Formula, Space group, Case, Theory, Mean isomer shift δ with respect to InSb [mm/s]
Ca2Pt4AgSb3, P-4m2, 121Sb Mössbauer spectrum, r2SCAN, 1.86
Cs6K3GaSb4, P63/mmc, 121Sb Mössbauer spectrum, r²SCAN+rVV10, 0.80
Cs2Sb4S7, P21/c, 121Sb Mössbauer spectrum, r²SCAN+rVV10, -3.78
Ba2SrPt4Sb3, P-4m2, 121Sb Mössbauer spectrum, r²SCAN+rVV10, 1.33
AgSbOS, P21, 121Sb Mössbauer spectrum, r2SCAN, -4.02
ordered Ga0.2Al0.8Sb, Imm2, 121Sb Mössbauer spectrum, r²SCAN+rVV10, 1.32
MgNb2Ir3Sb3, Cc, 121Sb Mössbauer spectrum, r2SCAN, 2.74
Ca2MnSb2, Cmc21, 121Sb Mössbauer spectrum, r²SCAN+rVV10, 1.54